K3USn2Se6 in C2/m / r2SCAN+rVV10 / hole effective mass along [100] 0.62 m_0 / hole effective mass along b 0.66 m_0
trigonal SnB₂O₃F₂ in No. 157 / DFT-r2SCAN / G 51.6 GPa / Young modulus 122 GPa / Poisson's coefficient ν 0.18 / density 4.46 g cm⁻³ / K 46.8 GPa / universal anisotropy index A^U 2.8
monoclinic Na₃Ce₂USe₆ (sodium cerium uranium selenide) in No. 12 / r2SCAN+rVV10 shifted to the HSE06 gap / refractive index nb at 589 nm 2.29 / refractive index at 589 nm for light polarized along a 2.31 / index of refraction at 589 nm for light polarized perpendicular to the ab-plane 2.35
monoclinic ScMoO₄Br in No. 12 / r2SCAN shifted to the HSE06 gap / photon energy hν at the 1 per micron onset of direct absorption 3.69 eV / computed optical absorption onset relative to Eg 0.23 eV / photon energy hν at the 10 per micron onset of direct absorption 4.88 eV / optical absorption coefficient for vertical transitions at a wavelength of 589 nm 0.00 per μm / maximum theoretical PV efficiency for a 0.5-micrometer-thick absorber (direct absorption only) 0.5 %
monoclinic La₄GeSbTe₂ in No. 10 / r2SCAN+rVV10 / Fermi-level DOS projected onto Te 5s orbitals (per eV per Te atom) 0.002 / Fermi-level DOS projected onto Te 5p orbitals (per eV per Te atom) 0.051
Ba2Cu2In in C2/c / DFT-r2SCAN / Ba-site Vzz 8.02 ×10²¹ V/m² / ηQ(Ba) 0.82 / magnitude of the Ba quadrupole coupling constant 45.7 MHz / frequency of the uppermost Ba NQR line 25.3 MHz / Cu-site Vzz 6.75 ×10²¹ V/m² / ηQ(Cu) 0.27
monoclinic TcP₂O₇ in No. 4 / DFT-HSE06 / computed minimum direct band gap 3.65 eV
tetragonal intermetallic FeRh₄Pt in No. 123 / DFT-r2SCAN / d ln M/d ln V 1.15 / K 251 GPa